Computed values

HSE06 run on monoclinic HfO₂ [P2₁/c], Sr_Hf–Zr_Hf, charge -1, spin 1/2, about C1 symmetry, nucleus: Hf with 7 O at 1.97 to 2.28 Å, 2.1 Å from the atom with the most spin finished: Voronoi spin population of the atom = -0.012 electrons, net s-electron spin within the atom's projector augmented-wave sphere = -0.001 electrons, integrated d spin density inside the atomic PAW sphere = -0.012 electrons